When the (1 0 0) facet of perovskite YGaO3 (space group #62) (film thickness 8.3 Å) is calculated with r2SCAN meta-GGA, the electron affinity χ is 3.17 eV. We ran HSE06 hybrid DFT on the (1 0 1) facet of tetragonal Ti3Cu2 (space group #139) (film thickness 12.0 Å) and found that its work function Φ is 3.61 eV. When a neutral vacant Se site (site 3 of 7) in trigonal NbW3Se7Te (space group #156) (48 atoms per supercell) is calculated with optB86b-vdW, the DOS within ~0.4 eV of E_F is 0.327 states/eV per atom. When Ni replacing Cr in quaternary Heusler CrFeCoGa (space group #216) (1/8 substitution) is calculated with r2SCAN meta-GGA (remark: doubtful: the cells may be in different spin or electronic states, so their differences needn't come from the stated change), the DOS within ~0.4 eV of E_F is 0.855 states/eV per atom, the spin polarisation in the vicinity of the Fermi level is 17.18 %, the net μ_spin per cell is 21.28 Bohr magnetons and the largest single-site spin moment (m_max) is 2.262 Bohr magnetons.